DFT results

monoclinic InGaSeTe (Cm, No. 8), -1.5% equibiaxial strain in (100) | MS2 | density of states within about 0.4 eV of the Fermi energy 0.394 states/eV per atom
tetragonal AlB₂P₂As (I4̄m2, No. 119) | GGA-PBEsol | a-axis length 3.439 Å | cell length c 15.21 Å | theoretical density 3.425 g/cm3 | mean NN distance 2.082 Å
orthorhombic TaNbO₅ (Pmn2₁, No. 31) | SCAN | average volume per atom 14 A^3/atom
rhombohedral PbGeMo₂Te₆ (R3, No. 146) | rev-vdW-DF2 | E_form 0.0 eV/atom
Sn2Ge3Si3 (P3m1), at 4 GPa | GGA-PBEsol | volumetric strain -5.114 %
monoclinic Ti₂Ni₂GeSi₃ (Pm, No. 6), +3% biaxial strain parallel to (001), zero out-of-plane strain | GGA-PBE | mean NN distance 2.458 Å | minimum first-shell distance around Ti 2.617 Å | maximum first-shell bond length around titanium 3.159 Å
trigonal GaAlN₂ (P3m1, No. 156), -0.5% equibiaxial strain in (0001) | PET-OMat-S (machine-learned potential) | strain energy Es 0.751 meV atom⁻¹ | mean in-plane stress (negative in compression) -2.175 GPa
monoclinic RuBi₂FeO₆ (C2/m, No. 12) | GGA-PBE (remark: doubtful: it includes the strain energy of another functional's geometry) | E_form -0.9 eV/atom
tetragonal AgCuAl₂ (P4mm, No. 99), in the AgCuIn₂ lattice | LDA (remark: doubtful) | Fermi-surface average of vF 9.183 10⁵ m/s
tetragonal SrAlS₂F (P4/mmm, No. 123) | LDA | E_form -2.4 eV/atom
cubic Ir₃RhAl₄ (Im3̄m, No. 229) | GGA-PBE (remark: without LO-TO splitting) | maximum zone-center phonon frequency (no LO-TO splitting) 335 cm^-1
orthorhombic InGa₂N₃ (Imm2, No. 44) | RPBE | average volume per atom 14 A^3/atom
Ga3O4 (Fd-3m), -0.8% uniaxial strain along [001] | GFN1-xTB (tight binding) | strain energy Es 0.269 meV atom⁻¹ | longitudinal stress in uniaxial tension (+) or compression (−) -0.929 GPa
WMoN2 (P63/mmc) | r²SCAN | average volume per atom 10 A^3/atom
monoclinic WMoP₃As (Cm, No. 8) | PET-MAD-S 1.6 (machine-learned potential) (remark: without LO-TO splitting) | maximum zone-center phonon frequency (no LO-TO splitting) 452 cm^-1
monoclinic MoMn₂P₁₂ (C2/c, No. 15) | GGA-PBE | E_form -0.4 eV/atom
NaLiLu2O4 (I-4m2) | GGA-PBE | calculated band-gap energy 4.1 eV
tetragonal Hf₂CrCN₂ (I4/mmm, No. 139), in the Hf₂TiCN₂ lattice | GGA-PBEsol | density of states within about 0.2 eV of the Fermi energy 0.318 states/eV per atom | DOS spin polarization near EF 18.27 % | maximum site-projected spin moment 2.224 Bohr magnetons | Drude plasma energy ħω_p averaged over directions 5.307 eV | basal-plane Drude plasma energy ħω_p 6.099 eV | ωp ∥ c 3.177 eV
tetragonal Nb₃MoCo₁₂ (P4/mmm, No. 123) | GGA-PBE | density of states within about 0.4 eV of the Fermi energy 1.018 states/eV per atom
rhombohedral Y₂ScAlN₄ (R3̄m, No. 166) | GGA-PBE | directional harmonic mean hole mass ⟨1/mh*⟩⁻¹ 0.409 mₑ | Voigt–Reuss–Hill shear modulus 103.0 GPa | modulus of elasticity (Hill average) 259.4 GPa | stiffness matrix element C11 325.2 GPa | stiffness matrix element C12 122.8 GPa
rhombohedral GaAl₆As₆Sb (R3m, No. 160), -1.5% equibiaxial strain in (0001) | GFN1-xTB (tight binding) | average volume per atom 22 A^3/atom
rhombohedral AuSbSSe (R3m, No. 160) | HSE06@PBE | calculated smallest direct gap 2.173 eV
HgZnS2 (Cm), +0.8% biaxial strain in the (001) plane | Stillinger-Weber (force field) | strain energy Es 0.877 meV atom⁻¹ | mean in-plane stress (negative in compression) 0.779 GPa
Ga2TeSe (P-3m1), +2% biaxial strain in the (0001) plane | PBE+D3(BJ) | relative change in the (0001) interplanar spacing -1.176 %
Fe2Co2PtNi3 (P4mm), -1% uniaxial strain along [001] | MACE-MPA-0 (machine-learned potential) | strain energy Es 0.486 meV atom⁻¹ | longitudinal stress in uniaxial tension (+) or compression (−) -1.284 GPa
trigonal Au₃CdSn (P3m1, No. 156) | LDA | E_form -0.1 eV/atom
monoclinic SnPtTe₄ (P2/m, No. 10), +1.2% axial strain in the [010] direction | GGA-PBEsol | average volume per atom 27 A^3/atom
orthorhombic TaW₄Mo₃ (Cmmm, No. 65) | r²SCAN | average volume per atom 16 A^3/atom
orthorhombic KSbSTe (Pmm2, No. 25) | rVV10 (remark: doubtful) | density of states within about 0.4 eV of the Fermi energy 0.370 states/eV per atom
tetragonal Li₅TiNAs₂ (P4/mmm, No. 123) | GGA-PBEsol | E_form -0.7 eV/atom
alpha-Ta2C (P-3m1) | LAK | density of states within about 0.2 eV of the Fermi energy 0.208 states/eV per atom | Fermi-surface average of vF 5.526 10⁵ m/s
ZrSnS₄, atomically thin sheet, uniaxially strained in-plane by +1.5%, normal to a shortest lattice vector | PET-MAD-S 1.6+D3(BJ) (machine-learned potential) | softest optical mode frequency at q = 0 (negative if unstable) 55.48 cm^-1